S6Sn5Te4 in P3m1, #156, +0.8% biaxial strain parallel to (0001)
functional: r2SCAN+D3(BJ)
remark: doubtful
energy relative to the unstrained cell: 1.094 meV/atom

Nb2Se3 in P21/m, +3.6% biaxial strain in the (100) plane, other dimensions held
functional: MACE-MPA-0 (machine-learned potential)
energy relative to the unstrained cell: 26.47 meV/atom
mean in-plane stress, positive in tension: 5.260 GPa